Calculated properties

When (CH3)2AlCl adsorbed on unterminated GaN(101̄0) (coverage 1.01 per nm², reacted: split into AlCH3Cl (on Ga and N) and CH3 (on Ga), 1 Al-C bond opened) is calculated with HSE06-D3//r²SCAN+rVV10 (remark: not checked against measurements; counts from the monomer, though the vapour can be largely dimers; other products may be lower), the energy of reactive adsorption from the gas phase, negative for exothermic adsorption is -3.77 eV.
When interstitial O in amorphous InGaZnO4 (cooled at 270 K/ps) (at a site where it rests at charge 0 as a peroxide ion, with O bonded to In at 2.17 Å, In at 2.23 Å, In at 2.24 Å, and O bonded to Ga at 1.90 Å, In at 2.25 Å) is calculated with HSE06 (relaxed in HSE06) (remark: a learned potential made the glass; not checked against measurements, and a related check on crystals missed; one site in one model; a lower form of another sort isn't counted), the effective U of the defect is -0.87 eV.
We ran r²SCAN+rVV10 on wurtzite AlN ((0001) film at +2% biaxial strain, single domain) (remark: not checked against measurements) and found that its d33,f (clamped film, out-of-plane) is 5.85 pm/V.
When the reaction Zr(NMe2)4 → C8H23N4Zr* + H* (by C-H scission; Zr(NMe2)4 = tetrakis(dimethylamido)zirconium) at a full inhibitor layer of bis(dimethylamino)dimethylsilane (bound by SiMe2(NMe2)2 → SiC4H12N* + C2H6N*; 1.3 per nm²), less one molecule per cell, on clean W(110) surface (lateral cell area: 1.48 nm²) is calculated with r²SCAN+rVV10, the atoms-in-molecules (AIM) charge of the reacting W atom at the transition state is 0.22 e, the atoms-in-molecules (AIM) charge of the reacting C atom at the transition state is 0.11 e and the atoms-in-molecules (AIM) charge of the reacting H atom at the transition state is -0.18 e.
When monoclinic (P21/c) Hf0.5Zr0.5O2 with La on 3.12% of the cation sites and F on 1.56% of the anion sites (stress-free, one quasi-random Zr16Hf15LaO63F cell) is calculated with r²SCAN+rVV10, the effective coordination number of O is 3.4, the average bond length of O is 2.140 Å, the effective coordination number of F is 2.7 and the average bond length of F is 2.197 Å.
We ran r²SCAN+rVV10 on the reaction Mo(CO)6 → Mo(CO)5* + CO on amorphous SiO2 with 4.1 Si-CH3 per nm² (1.45 nm² cell) (remark: one patch of a glass that a learned potential made; the slab may have a lower form) and found that its atoms-in-molecules (AIM) charge of the reacting O atom at the transition state is -1.68 e, its atoms-in-molecules (AIM) charge of the reacting Mo atom at the transition state is 1.43 e and its atoms-in-molecules (AIM) charge of the reacting C atom at the transition state is 1.17 e.
When the gas-phase dissociative electron attachment e⁻ + GaH2(OEt) → GaH2 + OEt⁻ is calculated with PBE0-D3(BJ)//ωB97X-D3(BJ) (remark: not checked against measurements), the thermodynamic threshold (T = 0 K) is 2.32 eV.
When a freestanding (100)-oriented Hf₀.₅Zr₀.₅O₂ thin film 6 cation layers thick, cut from the ferroelectric orthorhombic Pca2_1 phase (polar axis c, Hf and Zr in alternate planes, with 1 × (3 O replaced by 2 N) on each face per 26 Å² cell) is calculated with PBEsol on r²SCAN+rVV10 geometries (remark: not checked against measurements), the E_surf (mean of both faces, relative to the crystal and free NH3 and H2O at 0 K) is 4.73 J m⁻², the ΔE vs. bulk m-phase (P21/c) and free NH₃ and H₂O at 0 K is 1311.2 meV per cation, the parent-crystal ΔE vs. bulk monoclinic (P21/c) is 55.2 meV per cation, the ΔE per 3 O → 2 N substitution (vs. bare film, NH₃ in, H₂O out, negative if favorable) is 5.079 eV and the vacuum-level shift on going from the negatively to the positively polarised face is -0.23 eV.